DFT results

| compound | symmetry | system | theory | remark | calculated energy band gap [eV] |
|---|---|---|---|---|---|
| In2AlN3 | P3m1 | P = 5 GPa | PBEsol+D3(BJ) | - | 0.41 |
| Nb3Si5As | C2 | - | HISS | - | 0.00 |
| CaZnGe | F-43m | - | MS1 | - | 0.00 |
| CTiV | P-3m1 | 4/4 superlattice | hybrid DFT (HSE06) | - | 0.00 |
| SrMg2Se3 | Immm | on the lattice of CaMg2Se3 | DD-r2SCANH | - | 3.69 |
| CrPt2 | Immm | - | hybrid DFT (HSE06) | not the ground state; doubtful | 0.00 |
| VCoSi | F-43m | +1.6% biaxial strain in the (001) plane | hybrid DFT (HSE06) | - | 1.29 |
| CsKBiF6 | P3m1 | - | hybrid DFT (HSE06) | - | 0.00 |